With rev-vdW-DF2, we obtain for AlBN2 (Cm) (+1.5% biaxial strain in the (001) plane, other dimensions held) a total energy per atom referenced to zero strain of 6.520 meV/atom and a direction-averaged in-plane stress σ_ip (positive for tension) of 7.670 GPa.
Calculations on Ca2Mg2Au4AlGa (C222) (-1.5% biaxial strain in the (010) plane) with PET-OMat-S (machine-learned potential) yield a total energy per atom referenced to zero strain of 1.899 meV/atom and a direction-averaged in-plane stress σ_ip (positive for tension) of -0.912 GPa.
With PET-MAD-S 1.6 (machine-learned potential), we obtain for AsGa3N2 (P3m1) (+2% biaxial strain in the (10-10) plane, other dimensions held) a total energy per atom referenced to zero strain of 10.67 meV/atom and a direction-averaged in-plane stress σ_ip (positive for tension) of 5.565 GPa.
With r²SCAN+SOC, we obtain for AgCdCuSiTe4 (I-4) (+1% biaxial strain in the (110) plane) a total energy per atom referenced to zero strain of 1.507 meV/atom and a direction-averaged in-plane stress σ_ip (positive for tension) of 0.805 GPa.
With r2SCAN, we obtain for Ge2S3SeSn2 (Cm) (-2% biaxial strain in the (001) plane) (remark: doubtful: it relaxed to a cell whose proportions differ from the given one's by over 8%) a total energy per atom referenced to zero strain of 2.894 meV/atom and a direction-averaged in-plane stress σ_ip (positive for tension) of -0.919 GPa.
With PBEsol, we obtain for CdPSb (C2) (+1.5% uniaxial strain along [100]) a total energy per atom referenced to zero strain of 0.931 meV/atom and an axial stress under uniaxial loading (tensile positive) of 0.761 GPa.
Calculations on NbSe4Y (C2/c) (+1% biaxial strain in the (010) plane) with r2SCAN yield a total energy per atom referenced to zero strain of 1.938 meV/atom and a direction-averaged in-plane stress σ_ip (positive for tension) of 1.247 GPa.
Calculations on AlSb (F-43m) (+2% biaxial strain in the (111) plane, other dimensions held) with r2SCAN yield a total energy per atom referenced to zero strain of 9.830 meV/atom and a direction-averaged in-plane stress σ_ip (positive for tension) of 2.543 GPa.